Within HSE, monoclinic Cd3HgZn6S10 (No. 6) is found to have an E_f of -0.78 eV atom⁻¹.
monoclinic HfTiSe2Te2 (No. 8) was studied in r2SCAN+D3(BJ), where its E_f equals -1.15 eV atom⁻¹.
monoclinic Ag2HgSiSe3Te (No. 8) (+1.5% biaxial strain in the (010) plane, other dimensions held) was studied in DFT-LDA, where its density of states N(E) averaged over approximately EF ± 0.2 eV equals 0.066 states/eV per atom.
SnSeO5 (C2/c) was studied in PET-OMat-S (machine-learned potential), where its cell volume per atom equals 15.0 Å^3/atom.